DFT results

When a neutral Zr-on-Cu antisite in Zr3PdCu2Al3 [P31m] (27-atom cell) is calculated with DFT-HSE06, the average DOS within approximately ±0.4 eV of the Fermi level is 0.468 states/eV per atom.
When a neutral Au-on-Pt antisite in PtAu7 [Fm-3m] (32-atom cell) is calculated with GAM, the average DOS within approximately ±0.4 eV of the Fermi level is 0.264 states/eV per atom.
When As on the Se site (4-fold site) in CuBSe2 [C2/m] (1 in 16) is calculated with DFT-PBEsol, the average DOS within approximately ±0.4 eV of the Fermi level is 0.249 states/eV per atom.
When a neutral Cu-site vacancy (site 3 of 3) in Sr2Cu4Ga3Sn [P-4m2] (30-atom cell) is calculated with DFT-PBEsol, the average DOS within approximately ±0.4 eV of the Fermi level is 0.472 states/eV per atom.
When Sc3Zn2In [P4/mmm] is calculated with MGGAC, the average DOS within approximately ±0.4 eV of the Fermi level is 0.601 states/eV per atom.
When Zr on the Sr site in Sr2PdCu3Sn4 [C222] (1 in 6) is calculated with DFT-r2SCAN, the average DOS within approximately ±0.4 eV of the Fermi level is 0.415 states/eV per atom.
When a neutral Ta-on-W antisite in TaWRu6 [P4/mmm] (32-atom cell) is calculated with OFR2, the average DOS within approximately ±0.4 eV of the Fermi level is 1.044 states/eV per atom.
When La12Ag2AuZn6Al3 [C2/m] is calculated with DFT-HSE06, the average DOS within approximately ±0.4 eV of the Fermi level is 0.735 states/eV per atom.